Simulation summary

gaseous cyclohexene was studied in ωB97X-D3(BJ), where its shortest C–C bond length equals 1.337 Å, its max. bond length d(C-C) equals 1.532 Å, its minimum C-H bond length equals 1.097 Å and its greatest internuclear distance among the carbon–hydrogen bonds equals 1.107 Å.

Within ωB97X-D3(BJ), gaseous c-C4H2F4⁻ (doublet, anion of: 3,3,4,4-tetrafluorocyclobutene) is found to have a shortest C–C bond length of 1.454 Å, a max. bond length d(C-C) of 1.556 Å, a R_C–H of 1.085 Å and a R_C–F of 1.397 Å.

gaseous C6F5 (name: pentafluorophenyl radical) was studied in ωB97X-D3(BJ), where its shortest C–C bond length equals 1.368 Å, its max. bond length d(C-C) equals 1.392 Å and its R_C–F equals 1.332 Å.